| formula | space group | system | theory | remark | result |
|---|---|---|---|---|---|
| cotunnite-type CaH2 | Pnma | -2.4% biaxial strain in the (010) plane, other dimensions held | WC | doubtful | mh* (harmonic average over directions) 2.694 m0 |
| Ca2TiSnO6 | P4/mmm, no. 123 | - | BLYP+U | doubtful | mh* (harmonic average over directions) 1.232 m0 |
| Mg7ZnO8 | P2/m, no. 10 | - | PBEsol | - | mh* (harmonic average over directions) 2.307 m0 |
| KO4I | F-43m, no. 216 | - | PBE+D3 | doubtful | mh* (harmonic average over directions) 2.597 m0 |
| Mg4S2TeSe | P-4m2 | - | PBEsol | - | mh* (harmonic average over directions) 0.661 m0 |
| Mg4SnSiO8 | F-43m, no. 216 | (001) in-plane biaxial strain of +3% | LDA | doubtful | mh* (harmonic average over directions) 3.136 m0 |
| Bi2InSbS6 | - | two-dimensional (2D) nanosheet | r2SCAN | - | mh* (harmonic average over directions) 0.872 m0 |
| β-quartz silicon dioxide | - | (10-10) in-plane biaxial strain of +2% | SCAN | doubtful | mh* (harmonic average over directions) 2.662 m0 |
| Ag2SiO3 (silver metasilicate) | Cmcm, no. 63 | - | PBEsol | - | mh* (harmonic average over directions) 1.135 m0 |
| Ga2YBN4 | P3m1, no. 156 | - | rev-vdW-DF2 | - | mh* (harmonic average over directions) 1.568 m0 |
| LiGaSiO4 | C2/m | at 12 GPa | LDA | doubtful | mh* (harmonic average over directions) 1.581 m0 |
| InScO3 | P3m1, no. 156 | - | PBE | doubtful | mh* (harmonic average over directions) 1.861 m0 |
| PbMg5S3Se3 | Cm, no. 8 | pressure: 2 GPa | PBEsol | doubtful | mh* (harmonic average over directions) 1.198 m0 |
| BaSrTi2O6 (BST50) | Pm, no. 6 | (100) in-plane biaxial strain of +0.8% | rVV10 | - | mh* (harmonic average over directions) 1.191 m0 |
| Cs2ClBr | P4mm, no. 99 | - | LDA | - | mh* (harmonic average over directions) 1.374 m0 |
| Ge2ZrTiO6 | Pmm2, no. 25 | - | PBEsol | doubtful | mh* (harmonic average over directions) 0.633 m0 |
| GeSi7C8 | Pm, no. 6 | same cell size and shape as SnSi7C8 | TPSS | - | mh* (harmonic average over directions) 0.630 m0 |
| ScPbPCl2 | P-6m2, no. 187 | - | GLLB-SC | - | mh* (harmonic average over directions) 1.312 m0 |
| Ba2ZrPbO6 | P4/mmm, no. 123 | - | vdW-DF-C09 | doubtful | mh* (harmonic average over directions) 1.176 m0 |
| Hf2ZrTiO8 | P-42m, no. 111 | (001) in-plane biaxial strain of +2.4% | r2SCAN | doubtful | mh* (harmonic average over directions) 2.535 m0; strain energy per atom 16.59 meV atom⁻¹ |
| LuScAlN3 | Imm2, no. 44 | - | PBE | - | mh* (harmonic average over directions) 0.378 m0 |
| chalcopyrite magnesium silicon nitride | - | - | revPBE | doubtful: the differences between the cells may be largely numerical noise or rounding | mh* (harmonic average over directions) 1.443 m0 |
| KAlZr2O6 | Amm2 | - | r2SCAN | doubtful | mh* (harmonic average over directions) 2.504 m0 |
| SnSiO4 | P21, no. 4 | +3.6% strain applied along the [100] axis | PBEsol | - | mh* (harmonic average over directions) 4.465 m0; strain energy per atom 1.212 meV atom⁻¹; uniaxial stress (tension positive) 1.056 GPa |
| Sc3GaO6 | R3 | at 12 GPa | LDA | doubtful | mh* (harmonic average over directions) 1.353 m0 |
| rock salt calcium sulphide | Fm-3m, no. 225 | (001) in-plane biaxial strain of -0.75% | WC | - | mh* (harmonic average over directions) 0.483 m0 |
| KScAg4O4 | I-4m2, no. 119 | pressure: 20 GPa | PBEsol | doubtful | mh* (harmonic average over directions) 0.373 m0 |
| TiSiO4 | Pnc2 | - | RPBE | - | mh* (harmonic average over directions) 1.521 m0 |
| CsMgF3 (cesium magnesium fluoride) | Pm-3m, no. 221 | -1.5% strain applied along the [111] axis | r2SCAN | - | mh* (harmonic average over directions) 1.252 m0 |
| HfZrO4 (HZO) | Pc, no. 7 | pressure: 12 GPa | r2SCAN | - | mh* (harmonic average over directions) 1.629 m0 |
| alpha-sodium trioxovanadate(V) | C2/c, no. 15 | +1% biaxial (100) strain at constant perpendicular cell length | PBEsol | doubtful | mh* (harmonic average over directions) 4.571 m0 |
| Mg2CdZnO4 | Pm, no. 6 | +2.25% shear deformation between [001] and [010] | PBEsol | doubtful | mh* (harmonic average over directions) 0.732 m0 |